First-principles data

GeSi₂ (space group P6₃/mmc), Mg atom occupying a Si lattice site (next to 4 Si), 1-in-24 replacement by HSE12 (remark: doubtful: the moment doesn't fit the electron count, so bands are partly filled on this k-mesh) => theoretical E_gap (HOMO-LUMO) 0.000 eV, total magnetization of the cell 1 μ_B, maximum atom-resolved spin moment 0.085 μ_B
Pb₃SeTe₂(0 1 0) (space group Pmmn), 6.4 Å thin film by HSE06 => conduction band minimum below the vacuum level 3.1 eV
AuGa₇La₂ (space group P-4m2), Cu atom occupying an Au lattice site, 1-in-4 replacement by r2SCAN => energy of substitution 0.6 eV
Al₂MoN₂Zr₃(11-20) (space group P3m1), 6.4 Å thin film by r2SCAN+D3(BJ)-ATM => work function φ 3.1 eV